crystal, space group, case, measured, method, remark, theoretical band gap [eV]
H₅As₃O₁₀, P1̄, "two-dimensional (2D) nanosheet, 1-layer-thick film", -, HSE06@PBE, -, 5.27
ordered InP₀.₅As₀.₅(112̄0) surface, R3m, 4.2 Å thick film, -, PBEsol+D3, -, 1.77
Sb, -, "(0001) film, about 15 Å thick, with As for the outermost Sb", -, HSE, -, 0.00
BiSbSe₃, C2/m, -, -, PBE+D3(BJ), doubtful: the gap is so narrow that the bands may be crossed or inverted, 0.14
AlGa₄PAs₄(100) surface, I4̄m2, 4.0 Å thick film, -, PBE+D3, -, 1.63
HfS₃, P2₁/m, "two-dimensional (2D) nanosheet, 2 layers thick", "bulk HfS3 (ZrSe3 type, P21/m): optical gap 2.8 eV (optical absorption)", HSE06@PBE, -, 2.01
ordered Sn₀.₅Si₀.₅O₂, I4₁md, -, -, HSE06@PBE, -, 4.34
CSi3, R3m, -, -, PBE+D3, -, 0.00
C, Fd3̄m, -, "band gap 5.3 eV (diamond, 0 K)", r²SCAN, -, 4.35
ordered Mo₀.₂₅W₀.₇₅Se₃, P4, -, -, HSEsol, -, 0.60
ordered Ga₀.₂₅Al₀.₇₅As, Cm, -, "Ga0.25Al0.75As (alloy, F-43m): band gap 2.0 eV (300 K, indirect, Schottky barrier photoresponse)", HSE06@PBE, -, 1.84
Cu₂NiCo₂, Immm, -, -, r²SCAN, -, 0.00